First-principles data

r2SCAN+rVV10 run on Ca2Pd3Bi5 (Cmc21) finished: mean Bader charge (Ca) = 1.40 e, mean Bader charge (Pd) = -0.72 e, mean Bader charge (Bi) = -0.12 e
r2SCAN run on Co3CdN (Pm-3m, #221) finished: states at the Fermi level per eV per atom of its element (Co 3d) = 0.77, states at the Fermi level per eV per atom of its element (Cd 4d) = 0.020, states at the Fermi level per eV per atom of its element (N 2p) = 0.11
r2SCAN run on SrTiF6·2H2O (P2_1/c, #14) finished: electrons per atom (filled shells, Ti 3d) = 1.7, band centre from the valence band top (filled shells, Ti 3d) = -3.14 eV, electrons per atom (filled shells, O 2p) = 5.0, band centre from the valence band top (filled shells, O 2p) = -2.39 eV, electrons per atom (filled shells, H 1s) = 0.3, band centre from the valence band top (filled shells, H 1s) = -5.53 eV
r2SCAN shifted to the HSE06 gap run on SrSmCuS3 (Pnma) (remark: 4f levels left out) finished: computed onset above band gap = 0.57 eV, onset of direct absorption at 10 per μm = 3.83 eV, direct absorption at 589 nm = 0.00 per μm, efficiency of an ideal solar cell 0.5 μm thick by direct absorption = 7.4 %
r2SCAN run on Mg3In5 (I4/mmm, #139) finished: plasma frequency = 8.12 eV, rms Fermi velocity = 12.6 ×10⁵ m/s, resistivity times mean free path = 9.83 ×10⁻¹⁶ Ω m², lowest plasma frequency = 7.73 eV, highest plasma frequency = 8.30 eV, resistivity times mean free path along best axis = 9.41 ×10⁻¹⁶ Ω m²
r2SCAN + spin-orbit coupling run on zinc phosphate (P2_1/c, #14) finished: valence spin splitting = 0.00 meV, valence spin splitting coefficient α = 0.00 eV Å, conduction spin splitting = 0.00 meV, conduction spin splitting coefficient α = 0.00 eV Å
r2SCAN shifted to the HSE06 gap run on Sr2NbN3 (C2/c, #15) finished: refractive index at long wavelengths = 2.44, electronic permittivity = 5.97, refractive index at 589 nm = 2.67, birefringence at long wavelengths = 0.189, birefringence at 589 nm = 0.320, onset of direct absorption at 1 per μm = 2.41 eV
r2SCAN+rVV10 run on Hg2SeO2F2 (P2/c, #13) finished: nearest neighbours (Se–O) = 1.70 Å, nearest neighbours (Se–F) = 1.93 Å, nearest neighbours (Hg–O) = 2.13 Å
r2SCAN run on Fe4Pt5 (I4/mmm, #139) finished: nearest neighbours (Fe–Pt) = 2.64 Å
r2SCAN run on Zr3Ni4As4 (Pm, #6) finished: mean Bader basin volume (Zr) = 13.7 Å³, mean Bader basin volume (Ni) = 13.2 Å³, mean Bader basin volume (As) = 20.9 Å³
r2SCAN shifted to the HSE06 gap run on PbMg(BO3)2 (R-3, #148) finished: refractive index at long wavelengths = 1.92, electronic permittivity = 3.67, refractive index at 589 nm = 1.97, birefringence at long wavelengths = 0.141, birefringence at 589 nm = 0.164, Abbe number = 23
HSE06 run on chromium phosphate (P-1, #2) finished: computed band gap = 3.62 eV